r2SCAN run on zinc-blende GaAs (F-43m), nickel on the gallium site (Ni_Ga), neutral, 3 unpaired electrons finished: distance of the nickel atom from its nominal lattice position = 0.02 Å
r2SCAN run on α-Ga₂O₃ (R-3c), nickel on the gallium site (Ni_Ga), charge -1, 2 unpaired electrons finished: distance of the nickel atom from its nominal lattice position = 0.03 Å